Simulation summary

SnMo2S5Se [Cm] | r²SCAN+rVV10 | mean distance from Mo to its 6 nearest neighbours: 2.466 Å